First-principles data

[r²SCAN] Cr2SO4F2 in C2/c: magnetic moment per atom = 0.00 μB per atom
[RPBE] MnSe in P63/mmc: magnetic moment per atom = 0.00 μB per atom
[r²SCAN] Sr2FeNbO6 in P4/mmm, ε_biax = +4.5% in the (110) plane: magnetic moment per atom = 0.47 μB per atom
[SCAN] MnFePtNi in Pmmm: magnetic moment per atom = 0.00 μB per atom
[GGA-PBEsol] ErHfC4 in Pmmm, (010) plane strained biaxially by +1.5%, remaining dimensions unchanged: magnetic moment per atom = 0.39 μB per atom
[GGA-PBEsol] NiCr2Se4 in Fd-3m (remark: doubtful): magnetic moment per atom = 0.63 μB per atom
[DFT-LDA] Mn2As in P4/nmm: magnetic moment per atom = 0.00 μB per atom
[GGA-PBEsol] TiAl3O6 in R3, +2.25% biaxial strain in the (0001) plane: magnetic moment per atom = 0.10 μB per atom
[GGA-PBE] KCo2Hg9 in P6/mmm, ε_[1-100] = +1%, uniaxial: magnetic moment per atom = 0.20 μB per atom
[GGA-PBEsol] SrPbRu2O6 in I-42m, +2% biaxial strain in the (110) plane, other dimensions held: magnetic moment per atom = 0.33 μB per atom
[WC] MnFe2Ga in I4/mmm, (001) plane strained biaxially by +2.25%, remaining dimensions unchanged: magnetic moment per atom = 0.00 μB per atom
[r²SCAN] LiFeO2 in P63mc (remark: not the ground state): magnetic moment per atom = 1.25 μB per atom
[AM05] Co3Pd2Ge2Si3 in Cmmm, lattice parameters set to Ru3Pd2Ge2Si3 values: magnetic moment per atom = 0.15 μB per atom
[r²SCAN] MgVHg6 in P-6m2: magnetic moment per atom = 0.43 μB per atom
[GGA-PBEsol] MnFeNi2 in Pmmm, ε_biax = -2% in the (100) plane: magnetic moment per atom = 1.83 μB per atom
[revPBE] L12 FePd3 in Pm-3m: magnetic moment per atom = 1.07 μB per atom; vs measured: saturation moment per atom 1.06 μB (Cu3Au type, 300 K)
[GGA-PBEsol] AgCrO2 in C2/m, ε_biax = -1% in the (100) plane: magnetic moment per atom = 0.00 μB per atom
[r²SCAN] TaWCo6 in P-6m2 (remark: doubtful): magnetic moment per atom = 0.37 μB per atom
[vdW-DF-C09] HfVTi2O8 in Cmmm, +1.6% strain along [100], no Poisson relaxation: magnetic moment per atom = 0.08 μB per atom
[LDA+U] CdCuF4 in P4/mmm (remark: not the ground state): magnetic moment per atom = 0.00 μB per atom
[revPBE] Ge2VSbTe5 in P3m1, ε_biax = -0.8% in the (0001) plane: magnetic moment per atom = 0.23 μB per atom
[r²SCAN] CuMnTi2F11 in C2/m: magnetic moment per atom = 0.33 μB per atom
[RPBE] NiPd in P4mm: magnetic moment per atom = 0.50 μB per atom
[GGA-PBE] MnNiP in P-62m, ε_biax = -3.6% in the (0001) plane: magnetic moment per atom = 0.61 μB per atom
[GGA-PBEsol] Mn6RuPtN2 in P4/mmm, ε_biax = +0.75% in the (001) plane (remark: doubtful): magnetic moment per atom = 1.07 μB per atom
[HSE03] MnO2 in Pnnm: magnetic moment per atom = 0.00 μB per atom
[GGA-PBEsol] FeSe in R-3m: magnetic moment per atom = 0.00 μB per atom
[GGA-PBEsol] Cr2ZrTiN4 in Pmm2, +1.5% uniaxial strain along [010]: magnetic moment per atom = 0.54 μB per atom
[PBE+U] Eu2Ru5Ga9 in I4/mmm: magnetic moment per atom = 0.00 μB per atom
[GGA-PBEsol] NiO in P42/mmc, lattice parameters set to PdO values: magnetic moment per atom = 0.12 μB per atom
[GGA-PBEsol] AgCrTe2 in P-3m1: magnetic moment per atom = 0.78 μB per atom
[PBEsol+U] CoCrCl6, isolated sheet: magnetic moment per atom = 0.38 μB per atom